According to DFT (r2SCAN), Al on Hf's site next to interstitial Li in monoclinic HfO2 (P21/c) (charge 0) (remark: such values missed their lab check) has an initial-state O 1s core-level shift (CLS, binding-energy scale) from pristine bulk for one atom in the shell 2.8 Å from the defect center, higher in value of the shell's 2 site classes of 0.20 eV, an initial-state O 1s core-level shift ΔE_B with respect to the perfect crystal for the atom at 3.0 Å from the defect centre of 0.10 eV, an initial-state O 1s core-level shift ΔE_B with respect to the perfect crystal for the atom at 3.8 Å from the defect centre of -0.02 eV, an initial-state O 1s core-level shift ΔE_B with respect to the perfect crystal for the atom at 5.3 Å from the defect centre of -0.15 eV and an initial-state O 1s core-level shift ΔE_B with respect to the perfect crystal for the atom at 5.9 Å from the defect centre of -0.16 eV.
At the PBEsol on rescaled r2SCAN geometries level, the Ru–Ru solute pair (both atoms on Mo lattice sites) in molybdenum (Im-3m) (108-site supercell, 2.92 Å apart, on lattice sites 2.73 Å apart, sharing no host neighbours) (remark: the same calculation in r2SCAN missed its lab check on indium's pairs in Cu and Ag) shows a pair binding energy (positive when binding is favorable) of 0.102 eV.
At the DFT (r2SCAN) level, BN in the cubic F-43m structure with 6.25% of the N atoms replaced by Ge (5.3×10²¹ cm⁻³) (periodic array of neutral dopants, at the undoped r2SCAN lattice, site symmetry -43m, no spin-orbit coupling) (remark: not checked against measurements; another form is close in energy, and other methods may prefer it; its carriers are neither clearly free nor bound; the valence band edge is ill-defined) shows a theoretical centre of gravity of the minority-spin impurity band in the band gap above the top of the valence band of 1.87 eV, a theoretical bottom of the dopant-induced minority-spin band in the bandgap, referenced to the top of the valence band of 1.46 eV, a theoretical highest energy of the dopant-induced gap band in the minority spin channel with respect to the VBM of 2.43 eV, an occupancy of the minority-spin in-gap impurity band of 67 %, a Ge character of the minority-spin in-gap impurity band of 35 % and a contribution of the atoms neighboring Ge to the minority-spin in-gap impurity band of 29 %.
At the hybrid DFT (HSE06) level, a regular Si-O bond near the interface of SiO2 on Si0.75Ge0.25(001) strained to Si (0.8 Å into the amorphous SiO2 from interface 1, total charge 0, reaction: among the atoms of Si-O + HCl, a step that breaks Cl-H and forms Si-Cl and O-H) (remark: one path at one site in one model; not checked against measurements) shows a total-energy change from initial to final state of 1.18 eV.
According to hybrid DFT (HSE06), a Re-for-Al substitution (Re_Al) in ordered Ga0.75Al0.25P (P-43m) (an ordered alloy) has a no-phonon line energy for electron trapping by the defect in charge state +1 of 1.76 eV, a reorganization energy for electron capture by the q = +1 defect of 0.10 eV, an emission peak energy for radiative electron capture in charge state +1 of 1.66 eV and a full width at half maximum of the emission band at 300 K for electron capture at charge +1 of 0.17 eV.
According to DFT (r2SCAN), Al on Si's site next to C on O's site in alpha-quartz SiO2 (P3221) (in its lowest form at each charge) (remark: depends on the cell's size; not checked against measurements) has a relaxation volume for q = +1, E_F at the VBM of 4.2 Å³, an Ω_rel for q = +1 with E_F at the conduction-band minimum of 19.1 Å³, a ∂E^f/∂ε_biax, (001) plane, tensile ε > 0, q = +1, E_F = VBM of -76 meV/%, a dE_f/dε for uniaxial stress ∥ [100] (ε > 0 in tension, q = +1, E_F = E_VBM, min. over orientations) of -98 meV/% and a maximum strain derivative of the defect formation energy over orientations, uniaxial tension along [100], charge state +1, Fermi level at the VBM of 59 meV/%.
At the HSE06 ΔSCF level, an N atom (bonded to 2 Si at 1.73 to 1.75 Å and 1 Ga at 1.94 Å; 0.0 Å from the defect's centre; 1.2 Å into the amorphous Si3N4 from the interface at the Ga face (0001) of GaN) at an N dangling bond (backed by two Si and one Ga) (charge -1; 1.2 Å into the amorphous Si3N4 from the interface at the Ga face (0001) of GaN) in a stack of GaN capped with Si3N4 on its polar surfaces (remark: atoms' shifts narrowly missed their lab check; one small model of the interface; includes this model's interface dipole) shows a N 1s CLS vs. the mean BE in the defect-free GaN interior of -1.05 eV.
At the hybrid DFT (HSE06) level, an O vacancy with added H near the Al2O3/GaN(0001) interface (2.7 Å into the amorphous Al2O3 from interface 1, the Ga face, (0001), of GaN against Al2O3) (remark: one site in one model; includes a wider rearrangement of the stack; a lower structure may be missing; not checked against measurements) shows an energy gain on capture of a neutral H atom from vacuum (Fermi level at the GaN conduction-band minimum, positive if exothermic) of 2.24 eV.
According to transition-state theory on PBEsol with r2SCAN+rVV10's prefactor, a single niobium atom on the (111) face of silver (remark: the same calculation in r2SCAN+rVV10 missed its lab check on barriers; only a scale, as the barrier is under 3 kT) has a surface-diffusion hop rate per path, lowest-barrier direction, 25 °C of 6.2e+11 s⁻¹, a surface-diffusion hop rate per path, lowest-barrier direction, 100 °C of 7.3e+11 s⁻¹, a surface-diffusion hop rate per path, lowest-barrier direction, 250 °C of 8.8e+11 s⁻¹ and a surface-diffusion hop rate per path, lowest-barrier direction, 400 °C of 9.7e+11 s⁻¹.
According to rev-vdW-DF2, the band of the rock of CH3 bonded to C (mixed with the twist of CH2 bonded to C and Zn; the lower in wavenumber of 2 such; 2 modes per cell) at the reacting site before the step O-H* + O-ZnEt* → (O)2Zn* + C2H6 (earlier: ZnEt2 binds at O-H and loses Et as C2H6) on amorphous InGaZnO4 with 6.9 OH per nm² (1.2 nm² cell) (remark: such values missed their lab check in r2SCAN+rVV10; one small patch, and a learned potential made the glass) has an intensity-weighted band center in the harmonic approximation of 931 cm⁻¹.
At the DFT (r2SCAN) level, an excess Sn atom in non-crystalline ZrO2 (Fermi level at mid-gap) (remark: not checked against measurements; a learned potential made the glass) shows an energetically favored charge state of 4 e.
According to DFT-PBEsol, randomly placed Sb atoms on Si sites in TiSi2 (Fddd) (11.9 per 100 lattice sites, or 18% of the Si sites) has a typical nearest-neighbor distance d(Sb–Sb) of 3.03 Å, a typical d_NN(Sb→Ti) of 2.64 Å, a typical d_NN(Sb→Si) of 2.67 Å, a typical nearest-neighbor distance d(Ti–Ti) of 3.19 Å, a typical d_NN(Ti→Si) of 2.55 Å and a typical nearest-neighbor distance d(Si–Si) of 2.51 Å.
At the PBEsol on HSE06 geometries level, a Ga-for-Al substitution complexed with a Li-for-Al substitution (Ga_Al–Li_Al) in w-aluminum nitride (charge 0, spin 1, about Cs symmetry, nucleus: Al with 4 N at 1.86 to 1.89 Å, 1.89 Å from the atom with the most spin, mean of 2 alike) (remark: the sign means little, as η is near 1) shows a ²⁷Al C_Q of 3.11 MHz.
According to HSE06 on r2SCAN geometries, an H atom (of a hydroxyl; nearest O at 0.985 and 1.85 Å; its O has Zn at 2.03 Å (which has 3 O), In at 2.23 Å (6 O)) at interstitial H (charge +1; as a hydroxyl; nearest metals Zn at 2.4 Å, In at 2.6 Å, Zn at 2.8 Å, Ga at 3.2 Å and Ga at 3.4 Å) in a-In–Ga–Zn–O with cation ratio In:Ga:Zn = 3:2:1 (remark: such values missed their lab check, which had only other elements; a learned potential made the glass) has a ²H C_Q of 0.241 MHz and an EFG tensor asymmetry of 0.08.
At the optB88-vdW//rev-vdW-DF2 level, SiH3SiH2 on NbSi2(10-12) with Si termination and an Br precoverage of 6.5 per nm² (1.53 nm² cell) (remark: the same calculation in rev-vdW-DF2 missed its lab check on clean surfaces; the surface itself rearranges; the layer rearranges into a higher form than its reference, and a lower one may exist; an adsorbed state may be short-lived) shows a reaction energy of formation from gaseous SiH4 and gaseous H2 of -0.33 eV.
According to DFT (r2SCAN), the Zr_Al substitutional defect at the (112) symmetric [1-10]-tilt grain boundary in θ-CuAl2 (substituting for Al 0.9 Å from the boundary plane, one solute atom per 0.83 nm²) (remark: not checked against measurements) has a segregation energy from substitutional solution in the CuAl2 bulk (negative when the solute is bound) of -0.30 eV.
At the DFT-PBEsol level, rutile TiO2 with 2 Sc for Ti and 1 O vacancy in 8 formula units (lowest arrangement found, (110) film clamped to the lattice of MoO2, space group Cm) (remark: not checked against measurements; for one orientation of the dopants; the film keeps a shear from its dopants' order) shows an in-plane misfit strain from the basal lattice constant (tensile positive) of 4.28 % and an in-plane lattice-mismatch strain via c (negative if compressive) of -8.86 %.
At the HSE06-D3(BJ)//r2SCAN+rVV10 level, the reaction SiCl4(g) + H* → SiCl3* + HCl(g) (exchange with a surface group; the two bonds swap partners) at a surface Ge atom on H-covered Ge(001)-2×1 (2.56 nm² cell) (remark: not checked against measurements) shows a reaction energy after desorption of the gaseous product, relative to the separated reactants of -0.01 eV.
At the DFT (r2SCAN) level, RuO2 (P42/mnm) (rutile-type structure, in shear on (110) along [001], other stresses relaxed) (remark: run without spin, though a magnetic state lies lower at the highest stress) shows a shear-induced dilatation at 21% shear strain of 0.3 % and a shear-induced dilatation at 24.5% shear strain of 0.7 %.
At the PBEsol on rescaled r2SCAN geometries (VASP) level, interstitial He at the intrinsic stacking fault on (111) in Au (Fm-3m) (remark: not checked against measurements) shows an E_seg at the most favorable fault site, negative for attraction to the fault of -0.066 eV.
At the harmonic transition-state theory on rev-vdW-DF2 level, the reaction SiHCl3* → SiCl3* + H* on Ni/Si-terminated NiSi(111) precovered with 1.9 Me-amd per nm² (1.54 nm² cell, Me-amd: N,N'-dimethylacetamidinate) (remark: this method missed its lab check on clean surfaces' barriers; the layer rearranges into a higher form than its reference, and a lower one may exist; the search may have missed a lower arrangement of the layer; may be too fast, as any rise to the separated fragments isn't counted) shows a log10(k_f/s⁻¹) at 200 °C of 6.7, a log10(k_f/s⁻¹) at 300 °C of 7.7 and a log10(k_f/s⁻¹) at 400 °C of 8.3.
According to r2SCAN on r2SCAN+rVV10 geometries, N-doped 2H-MoTe2 (P63/mmc) with 1.56% of Te sites substituted (4.1×10²⁰ cm⁻³) (bulk layered crystal, periodic array of neutral dopants, at the undoped r2SCAN+rVV10 lattice, no spin-orbit coupling) (remark: not checked against measurements; its carriers are neither clearly free nor bound) has a CBM shift upon doping, with host-core alignment of 0.052 eV, a fraction of spectral weight preserved at the conduction band edge of 88 %, a projection of the CBM state onto N of 0.2 % and a CB edge exchange splitting (minority spin minus majority spin) of 0.017 eV.
According to r2SCAN+rVV10, the etch step (*Si)2(*SiH)Si• + C2F6(g) → (*Si)2(*SiH)SiF + CF3(CF2)(g) (the dangling bond taking F from C2F6) on Si(100)-(2×1), with one H on each dimer atom (1.18 nm² cell) (remark: its k-points omit Γ, so the gap may be too wide) has a lowest unoccupied eigenvalue of the reacted slab, referenced to the vacuum level, with no gas-phase products present of -3.79 eV.
At the RPBE-D3(0) on r2SCAN+rVV10 geometries level, one H atom on free-standing monolayer h-BN with a 21.8° tilt boundary of pentagons and heptagons, with B-B bonds (the relaxed defect's two sides differ, and one is called the upper) (remark: r2SCAN+rVV10 missed the one such barrier measured; the atom probably desorbs more easily than it passes; partly strain, at r2SCAN+rVV10's lattice constant) shows a barrier to pass through the sheet from where it lands, from above of 1.64 eV and a ΔE‡ for passage from below, landing-site reference of 1.19 eV.
At the PBEsol ΔSCF on HSE06 geometries level, a Hf atom (bonded to 5 O at 2.03 to 2.37 Å and 1 N at 2.12 Å; bonded to the added N; 0.5 Å into the amorphous HfO2 from the interface) at an O vacancy with added N (charge -1; at the interface) in a stack of amorphous HfO2 on amorphous In2O3 (remark: atoms' shifts narrowly missed their lab check; one small model of the interface; the frozen core made Hf's shifts 21% too large in test molecules) shows a Hf 4f BE shift vs. the same atom without the defect of -0.57 eV, an initial-state component of the Hf 4f CLS vs. the same atom in the defect-free cell of -0.48 eV and a contribution of final-state screening to the hafnium 4f XPS shift compared with the same atom without the defect of -0.09 eV.
At the PBEsol on rescaled r2SCAN geometries level, the V_Ta–B complex in Ta2AlC (P6_3/mmc) (B next to 2 Al and 4 Ta, one Al atom moved from its own site to a site of Ta, including the vacancy's formation, B taken from α-rhombohedral B, removed Ta referred to the pure element) (remark: not checked against measurements; a site further from the vacancy may bind it more) shows a heat of solution without zero-point correction of 4.25 eV.
According to PBEsol on r2SCAN+rVV10 geometries, perovskite CaTiO3 with 4 Na for Ca and 4 Ta for Ti in 8 formula units (one quasi-random cell, stress-free, space group P1, pseudocubic axes a ≤ b ≤ c) (remark: not checked against measurements) has a mean Born effective charge Z*_aa of Ti of 6.99 e, an average Ti Born charge Z* parallel to b of 6.73 e, an average Born effective charge of Ti along the c axis of 6.58 e, a mean Born effective charge Z*_aa of Ta of 7.98 e, an average Ta Born charge Z* parallel to b of 7.92 e and an average Born effective charge of Ta along the c axis of 7.76 e.
At the RPBE//rev-vdW-DF2 level, the reaction Ni(PF3)* → Ni* + PF3* on Ni-terminated δ-Ni2Si(100) (axes b < a < c) precovered with 15.3 Si per nm² (1.05 nm² cell) shows an activation barrier relative to the adsorbed reactant of 1.16 eV and a transition-state energy relative to the separately adsorbed products of 0.29 eV.
At the r2SCAN with half a core hole level, an O atom (of a hydroxyl; neighbours Ga at 2.15 Å (which has 5 O), In at 2.16 Å (5 O), In at 2.35 Å (6 O); H at 0.979 Å; 0.98 Å from the defect) at interstitial H (charge +1; as a hydroxyl; nearest metals Ga at 2.5 Å, In at 2.6 Å, In at 2.9 Å, Ga at 3.1 Å and Ga at 3.2 Å) in In-Ga-O in the amorphous phase (In:Ga at. ratio 1:1) (1 eV broadening, energy scale calibrated to ZnO's measured peak) (remark: such values missed their lab check; a learned potential made the glass) shows an O K-edge onset energy (σ = 0.25 Mb) of 533.56 eV, a normalized first moment of the O K-edge XAS spectrum over 528–548 eV of 539.87 eV, a 1st peak energy in O K-XANES (of 3 peaks) of 535.1 eV, a photon energy of O K-edge absorption peak 2 of 3 of 537.5 eV and a position of the 3rd of 3 oxygen K-edge X-ray absorption peaks of 540.1 eV.
At the r2SCAN on r2SCAN+rVV10 geometries level, the reaction Sc-O + HF → Sc-F + H-O of one molecule with one Sc-O bond in glassy Sc2O3 (at one 2.18 Å bond picked for a low transition state, with the attacked Sc bonded to 7 O, and the leaving O to 4 Sc at angles of 98°, 104° and 143° to the bond) (remark: the same calculation in r2SCAN+rVV10 missed its lab check on reaction energies; a learned potential made the glass; other bonds change too; the search is unsure in glasses with a metal; the molecule falls apart with no barrier; the attacked bond doesn't fully break) shows a reaction energy ΔE referenced to the isolated molecule and the bare glass, negative if favorable of -1.10 eV.
According to DFT (r2SCAN), Ar migration by the interstitial mechanism in Si2N2O (Cmc21) (path: the lowest for long-range travel along one line, charge 0) (remark: not checked against measurements) has an energy barrier to migration with the cell volume changed hydrostatically by -1.5% of 0.825 eV, an energy barrier to migration with the cell volume changed hydrostatically by +1.5% of 0.786 eV, an E_m at -2% biaxial (001) in-plane strain of 0.951 eV, an E_m at +2% biaxial (001) in-plane strain of 0.708 eV, a migration barrier E_m, uniaxially stressed along [100] to -1% strain of 0.804 eV and a migration barrier E_m, uniaxially stressed along [100] to +1% strain of 0.809 eV.
According to LC-ωPBE-D3(BJ)/SMD//B3LYP-D4 with no outer waters and a literature proton hydration energy, the aqueous equilibrium [MoO2(C3H3O4)2(H2O)] ⇌ [MoO2(C3H2O4)(C3H3O4)(H2O)]⁻ + H⁺ (ligand, in any protonation state: malonate) (remark: the same calculation in ωB97M-V/SMD missed its lab check; the method's mean absolute error on like measurements is 4.1 log units) has a pK_a at 25 °C of -2.4.